First-principles data

* theta-Al2O3 in C2/m, vacancy of Al, charge 0, spin 3/2, on the Al site with 4 O at a mean 1.77 Å, about C2 symmetry, nucleus: Al with 6 O at 1.86 to 2.03 Å, 4.35 Å from the atom with the most spin, mean of 2 alike: r²SCAN on HSE06 geometries (remark: the ground state is unsure) aluminum-27 nuclear quadrupole coupling eQV_zz/h -4.84 MHz, atomic spin population (Voronoi partitioning) -0.003 electrons
* AlN, vacancy–H complex (Vac_N–Hᵢ), charge +1, spin 1/2, about C1 symmetry, nucleus: Al with 4 N at 1.88 to 1.90 Å, 3.02 Å from the atom with the most spin: DD-PBE0 on HSE06 geometries (remark: this charge is never the stable one) aluminum-27 nuclear quadrupole coupling eQV_zz/h -1.98 MHz, atomic spin population (Voronoi partitioning) 0.006 electrons